{"formula": "Mo in place of one Co atom in the top plane of the Co/Si-terminated CoSi2(110) surface", "xc": "rev-vdW-DF2", "signed vertical distance of Mo above the clean slab's top atoms [Å]": 0.44, "off-center displacement of Mo [Å]": 0.47, "nearest-neighbor Mo–Si distance [Å]": 2.45, "QTAIM charge of Mo [e]": 0.03, "maximum displacement of the host atoms [Å]": 0.34}